First-principles data

[r2SCAN+rVV10] NaCl-type Al₀.₈₃Sc₀.₁₇N with Ga substituting 33.3% of the cations, unstressed, disorder represented by a single Al₂₄Ga₁₆Sc₈N₄₈ quasirandom cell: lattice constant a = 4.183 Å
[r2SCAN] pyrite copper ditelluride: lattice constant a = 6.640 Å; vs measured: a = 6.605 Å (pyrite, synthesized under high pressure)
[PBEsol] yttrium-doped Hf₀.₅Zr₀.₅O₂ in the polar Pca2_1 phase, Y on 6.25% of cation sites with compensating V_O on 1.56% of O sites, (111) thin film under +3% biaxial strain, one quasirandom Hf₁₅Zr₁₅Y₂O₆₃ supercell (remark: not checked against measurements): lattice constant a = 5.312 Å, lattice constant b = 5.118 Å, lattice constant c = 5.128 Å
[PBEsol] Ca and V co-doped wurtzite AlN (4.17% and 2.08% of cation sites, respectively), unstressed, disorder represented by a single Al₄₅Ca₂VN₄₈ quasirandom cell (remark: not checked against measurements): lattice constant a = 3.143 Å, lattice constant c = 5.008 Å
[HSE06] barium-doped ZrO₂ in the polar Pca2_1 phase, Ba on 6.25% of cation sites with compensating V_O on 3.12% of O sites, unstressed, disorder represented by a single Zr₃₀Ba₂O₆₂ quasirandom cell (remark: not checked against measurements): lattice constant a = 5.314 Å, lattice constant b = 5.062 Å, lattice constant c = 5.146 Å
[r2SCAN+rVV10] wurtzite GaN with 33.3% In on the cation sublattice, (0001) thin film under +2% biaxial strain, one quasirandom Ga₃₂In₁₆N₄₈ supercell (remark: not checked against measurements): lattice constant a = 3.361 Å, lattice constant c = 5.283 Å
[LDA] rutile-structured TiO₂ with 2 calcium substituted for titanium and 2 missing oxygen atoms per 8 formula units, lowest arrangement found, stress-free, space group Amm2, the ideal rutile cell's axes a ≤ b (remark: not checked against measurements; the rutile cell is probably only metastable; the rutile cell is partly reconstructed; its symmetry isn't settled): lattice constant a = 4.709 Å, lattice constant b = 4.709 Å, lattice constant c = 3.180 Å, volume per formula unit = 34.76 Å³, largest deviation of a cell angle from 90° = 9.6 degrees
[r2SCAN+rVV10] NaCl-type Al₀.₆₇Sc₀.₃₃N with Ga substituting 16.7% of the cations, unstressed, disorder represented by a single Al₂₄Sc₁₆Ga₈N₄₈ quasirandom cell: lattice constant a = 4.239 Å
[PBEsol] CsCl-type LuCd [Pm-3m]: lattice constant a = 3.608 Å; vs measured: a = 3.64 Å (CsCl type, 298 K)
[r2SCAN] wurtzite ZnO with 33.3% Mg on the cation sublattice, unstressed, disorder represented by a single Zn₃₂Mg₁₆O₄₈ quasirandom cell (remark: not checked against measurements): lattice constant a = 3.247 Å, lattice constant c = 5.174 Å
[PBEsol] Ba-site-substituted BaTiO₃ in the perovskite structure (5 Ca per 8 f.u.), orthorhombic Pmm2, single special quasirandom structure, stress-free, pseudocubic axes a ≤ b ≤ c (remark: not checked against measurements): lattice constant a = 3.846 Å, lattice constant b = 3.853 Å, lattice constant c = 4.002 Å, volume per formula unit = 59.32 Å³
[r2SCAN] polar orthorhombic (Pca21) Hf0.5Zr0.5O2 with Ba on 6.25% of the cation sites and compensating vacancies on 3.12% of the O sites, (001) film at -2% biaxial strain, one quasi-random Hf15Zr15Ba2O62 cell (remark: not checked against measurements): lattice constant a = 5.206 Å, lattice constant b = 4.950 Å, lattice constant c = 5.205 Å
[PBEsol] B and Gd co-doped wurtzite AlN (16.7% and 16.7% of cation sites, respectively), unstressed, disorder represented by a single Al₃₂B₈Gd₈N₄₈ quasirandom cell (remark: not checked against measurements): lattice constant a = 3.230 Å, lattice constant c = 4.888 Å
[RPBE] delta′-NbN [P63/mmc]: lattice constant a = 2.997 Å, lattice constant c = 5.596 Å; vs measured: a = 2.968, c = 5.535 Å (δ', anti-NiAs type, nominal formula, NbNx)
[r2SCAN+rVV10] (Al, F) co-doped rutile TiO₂ with 1 Al replacing Ti and 1 F replacing O in 8 formula units, film orientation: (110), biaxial strain: 0%, space group: Cm, configuration: lowest in energy found, axes: ideal rutile cell with a ≤ b (remark: not checked against measurements): lattice constant a = 4.571 Å, lattice constant b = 4.571 Å, lattice constant c = 2.943 Å, volume per formula unit = 30.74 Å³, largest deviation of a cell angle from 90° = 0.9 degrees
[LDA] wurtzite Al0.67Sc0.33N with Be on 12.5% of the cation sites and compensating vacancies on 4.17% of the N sites, stress-free, one quasi-random Al26Sc16Be6N46 cell (remark: not checked against measurements): lattice constant a = 3.258 Å, lattice constant c = 4.757 Å
[PBEsol] polar orthorhombic (Pca21) Hf0.5Zr0.5O2, (011) film at +2% biaxial strain, one quasi-random Hf16Zr16O64 cell (remark: not checked against measurements): lattice constant a = 5.347 Å, lattice constant b = 5.039 Å, lattice constant c = 5.074 Å
[PBEsol] wurtzite GaN with Be on 18.8% of the cation sites and compensating vacancies on 6.25% of the N sites, stress-free, one quasi-random Ga39Be9N45 cell (remark: not checked against measurements): lattice constant a = 3.144 Å, lattice constant c = 5.109 Å
[LDA] ZnO:In with compensating cation vacancies, layered hexagonal with the layers fixed flat, cation-site fractions 4.17% In and 2.08% vacant, unstressed, disorder represented by a single Zn₄₅In₂O₄₈ quasirandom cell (remark: not checked against measurements): lattice constant a = 3.386 Å, lattice constant c = 4.430 Å
[PBEsol] NaCl-type AlN with In substituting 25% of the cations, unstressed, disorder represented by a single Al₃₆In₁₂N₄₈ quasirandom cell (remark: not checked against measurements): lattice constant a = 4.229 Å
[PBEsol] rutile modification of TiO₂, (111) film clamped to the lattice of SnO2, space group Cc, the ideal rutile cell's axes a ≤ b (remark: not checked against measurements): lattice constant a = 4.768 Å, lattice constant b = 4.768 Å, lattice constant c = 2.947 Å, volume per formula unit = 33.38 Å³, largest deviation of a cell angle from 90° = 3.3 degrees
[PBEsol] wurtzite ZnO with 66.7% Mg on the cation sublattice, (0001) thin film under 0% biaxial strain, one quasirandom Mg₃₂Zn₁₆O₄₈ supercell (remark: not checked against measurements): lattice constant a = 3.267 Å, lattice constant c = 5.124 Å
[LDA] rutile modification of TiO₂, (100) film clamped to the lattice of RuO2, space group Pnn2, the ideal rutile cell's axes (remark: not checked against measurements): lattice constant a = 4.523 Å, lattice constant b = 4.430 Å, lattice constant c = 3.077 Å, volume per formula unit = 30.83 Å³
[LDA] perovskite CaTiO3 with 1 N for O and 1 F for O in 8 formula units, lowest arrangement found, stress-free, space group P1, pseudocubic axes a ≤ b ≤ c (remark: not checked against measurements): lattice constant a = 3.754 Å, lattice constant b = 3.768 Å, lattice constant c = 3.804 Å, volume per formula unit = 53.80 Å³, mean bond angle at the anions that join octahedra = 152.6 degrees, largest deviation of a cell angle from 90° = 1.3 degrees
[PBEsol] B2 ScIr [#221]: lattice constant a = 3.189 Å; vs measured: a = 3.205 Å (CsCl type)
[r2SCAN] scandium-doped ZrO₂ in the polar Pca2_1 phase, Sc on 6.25% of cation sites with compensating V_O on 1.56% of O sites, (111) thin film under +1% biaxial strain, one quasirandom Zr₃₀Sc₂O₆₃ supercell (remark: not checked against measurements): lattice constant a = 5.296 Å, lattice constant b = 5.086 Å, lattice constant c = 5.129 Å
[PBEsol] layered hexagonal phase of AlN with a lanthanum cation fraction of 16.7%, constrained to stay flat, epitaxial constraint: wurtzite-phase (0001), biaxial strain +1%, single quasirandom configuration, Al₄₀La₈N₄₈ (remark: not checked against measurements): lattice constant a = 3.283 Å, lattice constant c = 4.932 Å
[PBEsol] layered hexagonal phase of Al₀.₈₃Sc₀.₁₇N with a gadolinium cation fraction of 8.33%, constrained to stay flat, unstressed, disorder represented by a single Al₃₆Sc₈Gd₄N₄₈ quasirandom cell (remark: not checked against measurements): lattice constant a = 3.428 Å, lattice constant c = 4.324 Å
[r2SCAN] flat-layered hexagonal phase of ZnO, with out-of-plane buckling not allowed, epitaxial constraint: wurtzite-phase (0001), biaxial strain +1% (remark: not checked against measurements): lattice constant a = 3.268 Å, lattice constant c = 4.794 Å
[r2SCAN] wurtzite AlN with Zn on 16.7% of the cation sites and Si on 16.7% of the cation sites, (0001) film at +1% biaxial strain, one quasi-random Al32Zn8Si8N48 cell (remark: not checked against measurements): lattice constant a = 3.134 Å, lattice constant c = 4.978 Å
[HSE06] Sn-doped polar orthorhombic (Pca2_1) HfO₂ with Sn on 6.25% of the cation sites and uncompensated vacancies on 1.56% of the O sites, unstressed, disorder represented by a single Hf₃₀Sn₂O₆₃ quasirandom cell (remark: not checked against measurements): lattice constant a = 5.262 Å, lattice constant b = 5.026 Å, lattice constant c = 5.072 Å
[LDA] polar orthorhombic (Pca21) ZrO2 with Ge on 6.25% of the cation sites, (001) film at -1% biaxial strain, one quasi-random Zr30Ge2O64 cell (remark: not checked against measurements): lattice constant a = 5.176 Å, lattice constant b = 4.948 Å, lattice constant c = 5.054 Å